DFT results

MgHfRuCu (F4̄3m); PET-MAD-S 1.6 (machine-learned potential); bulk modulus K: 130 GPa
Ni₅Ge (P1̄); SevenNet-l3i5 (machine-learned potential); V/N: 11.2 Å³ per atom
In3GaS4 (R3m); r2SCAN+D3(BJ) (remark: without LO-TO splitting); ω_max(Γ): 315 cm⁻¹
Co₄HfTaSi₄ (Cmmm); HSE06; D(E) averaged from about 0.2 eV below to about 0.2 eV above EF: 0.287 states/eV per atom
CaOF (C2/m); PET-MAD-S 1.6 (machine-learned potential); bulk modulus K: 91 GPa
Cs₂Mg₂PAs (P4mm); PBEsol; formation enthalpy: -0.67 eV per atom
MoAgZn₂ (P4/mmm); PBEsol+DMFT; largest local d moment surviving at long times in the paramagnet: 0.119 μ_B; largest equal-time local magnetic moment of any d shell: 1.733 μ_B; m*/m_band: 1.091
SrAl₂P₂ (R3̄m); HSE06; min. optical phonon freq. at Γ (imag. as negative): 120.9 cm⁻¹
Bi₂SeO₆ (Ccce); r2SCAN; V/N: 13.9 Å³ per atom
TlPbGaF₆ (P3); HSE06; calculated band gap: 5.66 eV
Pt₃ZnO₆ (Cmmm); HSEsol; calculated smallest valence-to-conduction band gap at the same k-point: 1.229 eV
delafossite YCuO₂ (R3̄m); r2SCAN; V/N: 15.3 Å³ per atom
NbWSeTe3 (P3m1); r2SCAN+rVV10; V/N: 25.3 Å³ per atom
SrBiBS₄ (C2/m), (100)-plane biaxial strain: +2.4%, cell clamped out of plane; HSE06; calculated band gap: 2.72 eV
W5Mo4 (I4/mmm); PBEsol; V/N: 15.5 Å³ per atom
La6GaFeO2 (Fm-3m); SevenNet-l3i5 (machine-learned potential) (remark: not the ground state); θD from the mean sound velocity: 184.8 K